First-principles data

Task: estimate the DFT-PBEsol result for Fe3CoB4 (Pm, #6) (-1.2% biaxial strain in the (010) plane).
Answer: density of states within about 0.2 eV of the Fermi energy 0.723 states/eV per atom, degree of spin polarisation around EF -74.31 % and maximum atom-resolved spin moment 1.179 Bohr magnetons

Task: estimate the revPBE result for In4Cu (I4/mmm, #139).
Answer: density of states within about 0.2 eV of the Fermi energy 0.403 states/eV per atom

Task: estimate the DFT-PBEsol result for Te (C2/m, #12) (remark: doubtful: the k-mesh, or the interpolation on it, may be too coarse).
Answer: density of states within about 0.2 eV of the Fermi energy 0.297 states/eV per atom

Q: What does DFT-PBEsol give for a sheet of SrSbSe2Br?
A: The density of states within about 0.2 eV of the Fermi energy is 0.360 states/eV per atom.